Calculated properties

Compound & Space group & Case & Functional & Remark & Result \\
\hline
zincblende GaP & F$\bar{4}$3m & vacancy-Mg pair (VP–MgGa), charge +2 & r2SCAN & such values missed their lab check, which had only other elements; one k-point can split like atoms by about 0.3 eV & initial-state chemical shift of the P 2p binding energy with respect to the defect-free host, averaged over 3 atoms located 3.0 Å from the center of the defect -0.08 eV; initial-state chemical shift of the Ga 2p binding energy with respect to the defect-free host, averaged over 3 atoms located 3.6 Å from the center of the defect 1.31 eV; initial-state chemical shift of the P 2p binding energy with respect to the defect-free host, averaged over 4 atoms located 4.1 Å from the center of the defect 0.74 eV; initial-state chemical shift of the Ga 2p binding energy with respect to the defect-free host, averaged over 3 atoms located 4.7 Å from the center of the defect 0.31 eV; initial-state chemical shift of the P 2p binding energy with respect to the defect-free host, averaged over 3 atoms located 5.0 Å from the center of the defect 0.78 eV \\
zinc-blende InP & F-43m & Si on In's site next to a vacancy of In, charge -2 & r2SCAN & such values missed their lab check, which had only other elements; one k-point can split like atoms by about 0.3 eV & initial-state ΔBE(P 2p) vs. defect-free crystal (single atom at r = 1.1 Å from defect center) -0.66 eV; initial-state chemical shift of the P 2p binding energy with respect to the defect-free host, averaged over 2 atoms located 3.0 Å from the center of the defect -0.99 eV; initial-state chemical shift of the P 2p binding energy with respect to the defect-free host, averaged over 2 atoms located 3.1 Å from the center of the defect -0.06 eV; initial-state chemical shift of the In 3d binding energy with respect to the defect-free host, averaged over 2 atoms located 3.4 Å from the center of the defect -0.38 eV; initial-state chemical shift of the In 3d binding energy with respect to the defect-free host, averaged over 2 atoms located 3.5 Å from the center of the defect -0.46 eV; initial-state ΔBE(P 2p) vs. defect-free crystal (single atom at r = 4.1 Å from defect center) -1.04 eV \\